First-principles data

Task: estimate the HSE06 result for orthorhombic Ti7Pb9O32 (Fmm2) (nonmagnetic calculation).
Answer: formation energy per atom -1.75 eV per atom

Q: What does r2SCAN+D4 give for orthorhombic Ga2SeS (Pnma)?
A: The formation energy per atom is -0.72 eV per atom.

Task: estimate the r2SCAN+rVV10 result for Mg2RhCu3 (R-3m).
Answer: formation energy per atom -0.20 eV per atom

Q: What does r2SCAN give for orthorhombic LiAsN2 (Pna2_1)?
A: The formation energy per atom is -0.25 eV per atom.

Task: estimate the revTPSS result for hexagonal Au5Ba (P6/mmm).
Answer: formation energy per atom -0.38 eV per atom

Q: What does r2SCAN+rVV10 give for tetragonal Sn2CsBr5 (I4/mcm)?
A: The formation energy per atom is -1.18 eV per atom.

Q: What does r2SCAN give for rock-salt NbC (Fm-3m)?
A: The formation energy per atom is -0.64 eV per atom.
Experiment gives NbC (Fm-3m) a formation enthalpy of -33.2 kcal/mol (298 K).

Q: What does r2SCAN give for thiogallate-type Al2CdSe4?
A: The formation energy per atom is -0.97 eV per atom.

Task: estimate the r2SCAN+rVV10 result for Bi2O2Te (I4/mmm).
Answer: formation energy per atom -1.01 eV per atom

Task: estimate the r2SCAN result for orthorhombic Al4NiEr (Cmcm).
Answer: formation energy per atom -0.58 eV per atom

Q: What does r2SCANh give for Ga3AlP4 (I-42m)?
A: The formation energy per atom is -0.60 eV per atom.

Q: What does r2SCAN+U give for orthorhombic IrCrO4 (Cmmm)?
A: The formation energy per atom is -1.59 eV per atom.